When the vacancy-vacancy pair (V_{Al}–V_{O}) in θ-Al₂O₃ (charge 0, spin 1/2, on the Al site with 4 O at a mean 1.77 Å and the O site with 3 Al at a mean 1.83 Å, about Cs symmetry, nucleus: Al with 4 O at 1.73 to 1.80 Å, 3.21 Å from the atom with the most spin) is calculated with PBEsol on HSE06 geometries, the N↑ − N↓ in the atom's Voronoi cell is -0.001 electrons.

When the removal of one surface atom as SiCl4(g) on Cl-covered Si(100) at 8.5 Cl atoms/nm², starting from the clean p(2×2) buckled-dimer surface (surface unit cell of 1.18 nm²) is calculated with rev-vdW-DF2//r²SCAN+rVV10 (remark: not checked against measurements; a rebuilt layer, which a real surface needn't reach; an upper bound), the lowest removal energy found among the sites, with any ligands supplied by the surface is 1.99 eV.

We ran r2SCAN on a Ti dopant on a Ga site (Ti_{Ga}) in zincblende GaAs (space group F4̄3m, cubic) (μ_tot(q = 0) = 1 μB, μ_tot(q = -1) = 2 μB) (remark: one charge would lose its carrier to a band; such values missed their lab check) and found that its Franck–Condon shift d_FC in charge state 0, from the geometry of charge state -1 is 0.07 eV, its Huang–Rhys factor on the q = 0 potential energy surface, starting from the q = -1 structure is 3.4, its effective vibrational energy ħΩ of the charge 0 state along the 0/-1 configuration coordinate is 18 meV, its Franck–Condon shift d_FC in charge state -1, from the geometry of charge state 0 is 0.07 eV, its Huang–Rhys factor on the q = -1 potential energy surface, starting from the q = 0 structure is 3.4 and its effective vibrational energy ħΩ of the charge -1 state along the 0/-1 configuration coordinate is 19 meV.

When the transition state of the gas-phase protolysis Ir(acac)(CO)2 + HCl → IrCl(CO)2 + Hacac (singlet path; Hacac: acetylacetone (enol), acac: acetylacetonate) is calculated with ωB97X-D3(BJ), the forming H–O bond length is 1.16 angstrom and the MBO of the forming H–O bond is 0.46.

When the aqueous-phase reaction of HO₂⁻ with the silicon cluster model Si(SiH₃)(OH)₂-SiH₃ that breaks the Si–Si bond but not the O–O bond (explicit solvation by 3 further H2O, 1 mol dm⁻³ etchant, by an associative mechanism) is calculated with ωB97M-V/SMD//B3LYP-D4 (remark: this method missed its lab check; the change with temperature is unreliable), the Gibbs free energy barrier at 80 °C (largest rise from the reactants or any preceding minimum) is 25.9 kJ mol⁻¹ and the lg(k/s⁻¹) per bond from Eyring theory at 80 °C and c(etchant) = 1 mol/L is 9.0.

When an In atom (bonded to 6 O; 3.38 Å from the defect) at an O vacancy holding two H (charge +2; as one H on metal and a hydroxyl; the missing O was bonded to 4 In; nearest metals In at 2.0 Å, In at 2.1 Å, In at 2.7 Å, In at 2.8 Å and In at 3.8 Å) in amorphous In2O3 is calculated with HSE06 on r²SCAN geometries (remark: such values missed their lab check, which had only other elements; a learned potential made the glass), the ¹¹⁵In nuclear quadrupole coupling constant (C_Q) is -188 MHz.

When MoCl₅ on Mo(110) with 10.7 preadsorbed O atoms per nm² (1.12 nm² surface supercell) is calculated with rev-vdW-DF2 (remark: the layer rearranges into a higher form than its reference, and a lower one may exist; it may split as it lands; the layer has a lower arrangement that the search missed), the shortest Mo(adsorbate)–Mo(surface) bond length is 2.88 angstrom, the shortest Cl–Mo bond length between adsorbate and surface is 2.46 angstrom and the longest Mo-Cl bond length in the adsorbate is 2.60 angstrom.

When (cyclopentadienyl)tris(dimethylamido)hafnium adsorbed on a full inhibitor layer of 1,2,4-triazole (bound by triazole + NH2* → C2H2N3* + NH3; 3.4 per nm²) on amorphous Si₃N₄ with surface densities of 4.3 NH₂ and 4.3 NH per nm² (A = 1.16 nm², P = 10 Pa) is calculated with transition-state theory on HSE06-D3(BJ)//r²SCAN+rVV10 (remark: not checked against measurements; one patch of a glass that a learned potential made; the slab has a lower form; with estimated vibrations), the log10 of the fractional coverage of physisorbed or chemisorbed intact molecules in equilibrium with the gas at 250 °C, not counting reactions is -9.6.

We ran r²SCAN+rVV10 on the reaction O-H* + HfCl4 → O-HfCl3* + HCl on amorphous Si₂N₂O with surface coverages of 1.7 nm⁻² for NH₂, 3.4 nm⁻² for OH and 3.4 nm⁻² for NH (1.18 nm² surface unit cell) (remark: this method missed its lab check on barriers; its edge-sharing tetrahedra may be unusually reactive; one patch of a glass that a learned potential made; the saddle may be that of another motion; the slab has a lower form) and found that its transition-state energy referenced to the reactants at infinite separation is -0.90 eV.

We ran TASK on substitutional carbon on the silicon site in the vicinity of the polar-face 4H-SiC/SiO₂ interface (1.4 Å beneath the SiO₂-covered (0001̄) C face of 4H-SiC, interface 2, site coordinated to 4 C) (remark: one site in one model; a metastable level in HSE06; includes a wider rearrangement of the stack; the same calculation in HSE06 missed its lab check) and found that its +2/+1 trap level above the valence band edge of 4H-SiC is 0.85 eV.

When the gas-phase ion-pair formation e⁻ + Co(acac) → Co⁺ + acac⁻ + e⁻ (acac: acetylacetonato) is calculated with CCSD(T)//ωB97X-D3(BJ) (remark: not checked against measurements), the 0 K thermochemical threshold energy is 8.74 eV.

We ran optB88-vdW//rev-vdW-DF2 on a layer of F adatoms on RuSi(110) (CsCl structure, mixed Ru+Si termination) (0.97 nm² surface supercell) (remark: not checked against measurements) and found that its ΔE_f per adsorbate at 1.0 nm^-2 vs. F₂(g), mean is -3.69 eV, its ΔE_f per adsorbate at 4.1 nm^-2 vs. F₂(g), mean is -3.59 eV, its ΔE_f per adsorbate at 6.2 nm^-2 vs. F₂(g), mean is -3.55 eV and its ΔE_f per adsorbate at 8.2 nm^-2 vs. F₂(g), mean is -3.50 eV.